Compound	Space group	Case	Theory	Remark	Result
iridium monosilicide	Pnma	Li solute, element-rich limits at μ_i = μ_i(pure element) or where a vacancy formation energy reaches zero, other compounds neglected	DFT (r2SCAN)	not checked against measurements	equilibrium activation energy of diffusion as an interstitial, from its most stable site (Ir-rich) 1.50 eV; equilibrium activation energy of diffusion as an interstitial, from its most stable site (Si-rich) 2.92 eV
HfN	Fm-3m	dissolved In, rich limits set by the pure elements or spontaneous vacancies, ignoring other compounds	optB86b-vdW on r2SCAN geometries	not checked against measurements	equilibrium activation energy of diffusion as an interstitial, from its most stable site (Hf-rich) 11.03 eV; equilibrium activation energy of diffusion as an interstitial, from its most stable site (N-rich) 12.69 eV
titanium	P6_3/mmc	Fe solute	PBEsol on r2SCAN geometries	the same calculation in r2SCAN missed its lab check	equilibrium activation energy of diffusion as an interstitial, from its most stable site 0.61 eV
trinickel silicide	Pm-3m	Cd solute, element-rich limits at μ_i = μ_i(pure element) or where a vacancy formation energy reaches zero, other compounds neglected	DFT (r2SCAN)	not checked against measurements	equilibrium activation energy of diffusion as an interstitial, from its most stable site (Ni-rich) 6.42 eV; equilibrium activation energy of diffusion as an interstitial, from its most stable site (Si-rich) 5.83 eV
tungsten mononitride	Pm-3m	Cr solute, element-rich limits at μ_i = μ_i(pure element) or where a vacancy formation energy reaches zero, other compounds neglected	RPBE on r2SCAN geometries	not checked against measurements	equilibrium activation energy of diffusion as an interstitial, from its most stable site (W-rich) 5.71 eV; equilibrium activation energy of diffusion as an interstitial, from its most stable site (N-rich) 5.71 eV
tungsten carbide	P-6m2	Ga solute, element-rich limits at μ_i = μ_i(pure element) or where a vacancy formation energy reaches zero, other compounds neglected	PBEsol on r2SCAN geometries	not checked against measurements	equilibrium activation energy of diffusion as an interstitial, from its most stable site (W-rich) 5.15 eV; equilibrium activation energy of diffusion as an interstitial, from its most stable site (C-rich) 5.64 eV
niobium mononitride	P-6m2	In solute, element-rich limits at μ_i = μ_i(pure element) or where a vacancy formation energy reaches zero, other compounds neglected	optB86b-vdW on r2SCAN geometries	not checked against measurements	equilibrium activation energy of diffusion as an interstitial, from its most stable site (Nb-rich) 11.53 eV; equilibrium activation energy of diffusion as an interstitial, from its most stable site (N-rich) 14.20 eV
TaC	Fm-3m	dissolved Be, rich limits set by the pure elements or spontaneous vacancies, ignoring other compounds	DFT (r2SCAN)	not checked against measurements	equilibrium activation energy of diffusion as an interstitial, from its most stable site (Ta-rich) 4.52 eV; equilibrium activation energy of diffusion as an interstitial, from its most stable site (C-rich) 4.64 eV
N3Nb4	I4/mmm	Na solute, element-rich limits at μ_i = μ_i(pure element) or where a vacancy formation energy reaches zero, other compounds neglected	optB86b-vdW on r2SCAN geometries	not checked against measurements	equilibrium activation energy of diffusion as an interstitial, from its most stable site (Nb-rich) 8.34 eV; equilibrium activation energy of diffusion as an interstitial, from its most stable site (N-rich) 10.36 eV
WSi2	I4/mmm	dissolved Sb, rich limits set by the pure elements or spontaneous vacancies, ignoring other compounds	DFT (r2SCAN)	not checked against measurements; may not be converged with the cell's size; this route is in doubt	equilibrium activation energy of diffusion as an interstitial, from its most stable site (W-rich) 9.71 eV; equilibrium activation energy of diffusion as an interstitial, from its most stable site (Si-rich) 9.25 eV
titanium disilicide	Fddd	Cd solute, element-rich limits at μ_i = μ_i(pure element) or where a vacancy formation energy reaches zero, other compounds neglected	RPBE on r2SCAN geometries	not checked against measurements	equilibrium activation energy of diffusion as an interstitial, from its most stable site (Ti-rich) 3.76 eV; equilibrium activation energy of diffusion as an interstitial, from its most stable site (Si-rich) 2.99 eV
tantalum mononitride	P-62m	Ag solute, element-rich limits at μ_i = μ_i(pure element) or where a vacancy formation energy reaches zero, other compounds neglected	DFT (r2SCAN)	not checked against measurements; may not be converged with the cell's size; this route is in doubt	equilibrium activation energy of diffusion as an interstitial, from its most stable site (Ta-rich) 8.63 eV; equilibrium activation energy of diffusion as an interstitial, from its most stable site (N-rich) 11.33 eV
dinickel silicide	Pnma	Os solute, element-rich limits at μ_i = μ_i(pure element) or where a vacancy formation energy reaches zero, other compounds neglected	optB86b-vdW on r2SCAN geometries	not checked against measurements	equilibrium activation energy of diffusion as an interstitial, from its most stable site (Ni-rich) 4.70 eV; equilibrium activation energy of diffusion as an interstitial, from its most stable site (Si-rich) 5.51 eV
Pd2Si	P-62m	dissolved Na, rich limits set by the pure elements or spontaneous vacancies, ignoring other compounds	optB86b-vdW on r2SCAN geometries	not checked against measurements	equilibrium activation energy of diffusion as an interstitial, from its most stable site (Pd-rich) 3.84 eV; equilibrium activation energy of diffusion as an interstitial, from its most stable site (Si-rich) 3.83 eV
zirconium monocarbide	Fm-3m	Cd solute, element-rich limits at μ_i = μ_i(pure element) or where a vacancy formation energy reaches zero, other compounds neglected	PBEsol on r2SCAN geometries	not checked against measurements	equilibrium activation energy of diffusion as an interstitial, from its most stable site (Zr-rich) 6.98 eV; equilibrium activation energy of diffusion as an interstitial, from its most stable site (C-rich) 6.01 eV
zirconium diboride	P6/mmm	Be solute, element-rich limits at μ_i = μ_i(pure element) or where a vacancy formation energy reaches zero, other compounds neglected	DFT (r2SCAN)	not checked against measurements; may not be converged with the cell's size; this route is in doubt	equilibrium activation energy of diffusion as an interstitial, from its most stable site (Zr-rich) 8.05 eV; equilibrium activation energy of diffusion as an interstitial, from its most stable site (B-rich) 6.45 eV